When an O atom (bonded to 3 In; 3.74 Å from the defect) at an O vacancy holding one H (charge -1; as H on metal; the missing O was bonded to 2 In and 1 Ga; nearest metals Zn at 1.5 Å, In at 1.9 Å, Zn at 2.1 Å, Zn at 2.6 Å and Ga at 3.0 Å) in a-InGaZnO4 obtained at a quenching rate of 270 K ps⁻¹ is calculated with r2SCAN meta-GGA (remark: not checked against measurements; a learned potential made the glass; metals trap two of the electrons, and in HSE06 such forms are almost never as stable as charge +1; includes a lasting rearrangement of the glass; without the cell's charged background, about 0.2 eV higher per unit of positive charge; with the core hole its sign may differ), the initial-state oxygen 1s core-electron binding energy minus its mean value in the film without defects is -0.41 eV and the ΔEB(O 1s, initial state) with respect to the same site in the defect-free cell is 0.06 eV.